- Sc2MgTiO (P4/mmm): r²SCAN average interband ε₂ between 800 and 2500 nm 32
- Cs3Sr2PbBr9 (P-3m1): r2SCAN+rVV10 number of electrons in occupied 5p states per Cs atom 6.0, occupied Cs 5p band center relative to the valence band maximum -7.20 eV, number of electrons in occupied 6s states per Pb atom 2.0, occupied Pb 6s band center relative to the valence band maximum -5.83 eV, number of electrons in occupied 6p states per Pb atom 1.4, number of electrons in occupied 4p states per Br atom 5.7